Computed values

Hf$_2$TaVCr$_8$ [P$\bar{4}$m2, no. 115] / r2SCAN / D$_{calc}$: 10.07 g/cm³ / average distance from each atom to its closest neighbor: 2.573 angstrom / lattice parameter a: 4.894 angstrom / c-axis length: 6.914 angstrom / mean V-site bond distance (CN = 16): 2.890 angstrom
Ag5CoSn2 [R3m] / PBEsol / D$_{calc}$: 10.10 g/cm³ / average distance from each atom to its closest neighbor: 2.742 angstrom / lattice parameter a: 4.590 angstrom / c-axis length: 22.59 angstrom / mean Co-site bond distance (CN = 8): 2.756 angstrom
Cs$_2$LiRuC$_6$N$_6$ [Fm$\bar{3}$m, no. 225] / PBEsol / D$_{calc}$: 2.900 g/cm³ / average distance from each atom to its closest neighbor: 1.618 angstrom / lattice parameter a: 10.67 angstrom / mean Ru-site bond distance (CN = 6): 2.006 angstrom
SrCuOF [P4/nmm, no. 129] / PBEsol / D$_{calc}$: 5.804 g/cm³ / average distance from each atom to its closest neighbor: 2.302 angstrom / lattice parameter a: 3.605 angstrom / c-axis length: 8.197 angstrom / mean O-site bond distance (CN = 4): 2.212 angstrom